Calculated properties

Q: What does ωB97X-D3(BJ) give for the product complex (PC) for the ligand exchange MoBr<sub>4</sub>(g) + Al(CH<sub>3</sub>)<sub>3</sub>(g) → Mo(CH<sub>3</sub>)Br<sub>3</sub>(g) + Al(CH<sub>3</sub>)<sub>2</sub>Br(g) (S = 1)?
A: The length of the Mo–Br bond that is cleaved in the reaction is 2.66 Å, the MBO(Mo–Br) for the bond broken during the reaction is 0.59, the length of the Al–C bond that is cleaved in the reaction is 4.17 Å, the MBO(Al–C) for the bond broken during the reaction is 0.00, the Mo–C separation for the bond created by the reaction is 2.06 Å and the Mo–C Mayer BO (bond made in the reaction) is 1.20.

Task: estimate the ωB97X-D3(BJ) result for the gas-phase protolysis transition state [MoBr<sub>4</sub>···CH<sub>3</sub>CH(CH<sub>3</sub>)OH]‡ leading to Mo(CH<sub>3</sub>CH(CH<sub>3</sub>)O)Br<sub>3</sub> + HBr (via the spin-triplet route).
Answer: Mo···Br separation in the bond undergoing cleavage 2.75 Å, Mayer bond order for the Mo-Br bond being cleaved 0.52, H···O separation in the bond undergoing cleavage 1.41 Å, Mayer bond order for the H-O bond being cleaved 0.20, r_Mo–O (forming bond) 1.91 Å and Mayer bond index for the forming Mo-O bond 0.80

Q: What does ωB97X-D3(BJ) give for the gas-phase ligand-exchange TS for MoH(O)<sub>2</sub>Br + AlH<sub>3</sub> → MoH<sub>2</sub>(O)<sub>2</sub> + AlH<sub>2</sub>Br (singlet pathway, elementary step 2 of 2)?
A: The length of the Mo–Br bond that is cleaved in the reaction is 2.51 Å, the MBO(Mo–Br) for the bond broken during the reaction is 0.98, the length of the Al–H bond that is cleaved in the reaction is 4.17 Å, the MBO(Al–H) for the bond broken during the reaction is 0.00, the Mo–H separation for the bond created by the reaction is 1.66 Å and the Mo–H Mayer BO (bond made in the reaction) is 0.94.